First-principles data

[r2SCAN+rVV10] InGaZnO4 (R3m, No. 160), Fe on the Ga site, substituted fraction x = 1/7: net spin magnetic moment per cell = 5 Bohr magnetons, max. atomic spin moment m_s = 3.946 Bohr magnetons
[r2SCAN meta-GGA] K3TeH (Pm-3m, No. 221), Bi on the Te site, substituted fraction x = 1/8: net spin magnetic moment per cell = 1 Bohr magnetons
[r2SCAN+SOC] LaVO4 (P2_1/c, No. 14), Gd on the vanadium site, substituted fraction x = 1/4: net spin magnetic moment per cell = 4.979 Bohr magnetons, max. atomic spin moment m_s = 6.583 Bohr magnetons, maximum absolute local orbital moment = 0.043 Bohr magnetons
[LAK] Ba2SnTiO6 (Fm-3m), P substituting for O, 4.17% P: net spin magnetic moment per cell = 1 Bohr magnetons, max. atomic spin moment m_s = 0.347 Bohr magnetons
[DFT-LDA] epsilon-InSe, Rh on the In site (site 2 of 2), substituted fraction x = 1/16 (remark: doubtful): net spin magnetic moment per cell = 0.195 Bohr magnetons, max. atomic spin moment m_s = 0.105 Bohr magnetons
[HSE06 hybrid DFT] Zn4SSe3 (P-4m2), As substituting for Se (site 2 of 2), 1 in 12 (remark: doubtful): net spin magnetic moment per cell = 1 Bohr magnetons
[r2SCAN0] LaAgCdP2 (P3m1, No. 156), neutral P-site vacancy (next to 3 Ag, 1 Cd and 3 La), 45-atom supercell (remark: doubtful): net spin magnetic moment per cell = 1 Bohr magnetons
[r2SCAN meta-GGA] HgGa2Se2Te2 (C2, No. 5), Sb on the Te site, substituted fraction x = 1/10: net spin magnetic moment per cell = 1 Bohr magnetons, max. atomic spin moment m_s = 0.316 Bohr magnetons
[vdW-DF2] Ag2CdSiS4 (Pmn21), Bi substituting for S (site 1 of 3), 1 in 16 (remark: doubtful: the moment doesn't fit the electron count, so bands are partly filled on this k-mesh): net spin magnetic moment per cell = 0.863 Bohr magnetons, max. atomic spin moment m_s = 0.414 Bohr magnetons
[r2SCAN meta-GGA] Cs2CaMnF6 (Fm-3m, No. 225), neutral F-site vacancy, 30-atom supercell: net spin magnetic moment per cell = 14 Bohr magnetons, max. atomic spin moment m_s = 4.453 Bohr magnetons
[r2SCAN meta-GGA] NiCN2 (Cmcm, No. 63), As on the N site, substituted fraction x = 1/16: net spin magnetic moment per cell = 0.000 Bohr magnetons, max. atomic spin moment m_s = 1.549 Bohr magnetons
[DFT-LDA] K3InBr4 (I4/mmm), neutral In vacancy, 32-atom cell: net spin magnetic moment per cell = 0.956 Bohr magnetons, max. atomic spin moment m_s = 0.344 Bohr magnetons
[r2SCAN meta-GGA] MgZnS2 (I-42d, No. 122), neutral Zn-site vacancy, 32-atom supercell: net spin magnetic moment per cell = 2 Bohr magnetons, max. atomic spin moment m_s = 0.321 Bohr magnetons
[rMS-RPBEl] SiO2 (I-42d, No. 122), Mg on the Si site, substituted fraction x = 1/16: net spin magnetic moment per cell = 2 Bohr magnetons, max. atomic spin moment m_s = 0.370 Bohr magnetons
[MGGAC] HNiOF (R3m), neutral O vacancy, 28-atom cell: net spin magnetic moment per cell = 14 Bohr magnetons, max. atomic spin moment m_s = 1.753 Bohr magnetons
[r2SCAN+rVV10] In7Te10 (R32, No. 155), Ti on the In site (site 1 of 3), substituted fraction x = 1/14: net spin magnetic moment per cell = 1 Bohr magnetons, max. atomic spin moment m_s = 0.969 Bohr magnetons
[r2SCAN meta-GGA] CrPO5 (Cc, No. 9), neutral P on the Cr site, 28-atom supercell: net spin magnetic moment per cell = 3 Bohr magnetons, max. atomic spin moment m_s = 0.926 Bohr magnetons
[HSE06 hybrid DFT] ScMnAsO (P4/nmm, No. 129), neutral Sc interstitial, 32-atom supercell (remark: doubtful): net spin magnetic moment per cell = 34.62 Bohr magnetons
[DFT (PBEsol)] RbGdO2 (R-3m, No. 166), N on the O site, substituted fraction x = 1/14 (remark: doubtful): net spin magnetic moment per cell = 48 Bohr magnetons, max. atomic spin moment m_s = 6.856 Bohr magnetons
[r2SCAN+D3(BJ)+SOC] 1T-PtS2 (P-3m1), V substituting for Pt, 11.1% V (remark: doubtful: the moment doesn't fit the electron count, so bands are partly filled on this k-mesh): net spin magnetic moment per cell = 1.486 Bohr magnetons, max. atomic spin moment m_s = 1.574 Bohr magnetons, maximum absolute local orbital moment = 0.064 Bohr magnetons
[SOGGA] SrCuCrS3 (P2_1/m, No. 11), neutral Cu interstitial, 24-atom supercell (remark: doubtful: the moment doesn't fit the electron count, so bands are partly filled on this k-mesh): net spin magnetic moment per cell = 12.7 Bohr magnetons, max. atomic spin moment m_s = 3.078 Bohr magnetons
[DFT (PBEsol)] CdZn3Se2Te2 (Amm2, No. 38), Sb on the Te site (next to 2 Cd and 2 Zn), substituted fraction x = 1/8 (remark: doubtful: the moment doesn't fit the electron count, so bands are partly filled on this k-mesh): net spin magnetic moment per cell = 0.625 Bohr magnetons, max. atomic spin moment m_s = 0.128 Bohr magnetons
[DFT (PBEsol)] CdHgTe2 (P3m1, No. 156), Bi on the Te site (site 4 of 6), substituted fraction x = 1/24 (remark: doubtful: the moment doesn't fit the electron count, so bands are partly filled on this k-mesh): net spin magnetic moment per cell = 0.584 Bohr magnetons, max. atomic spin moment m_s = 0.101 Bohr magnetons
[HISS] Ba2Sr7 (P-31m, No. 162), neutral interstitial H, 27-atom supercell (remark: doubtful: the cells may be in different spin or electronic states, so their differences needn't come from the stated change): net spin magnetic moment per cell = 1 Bohr magnetons, max. atomic spin moment m_s = 0.115 Bohr magnetons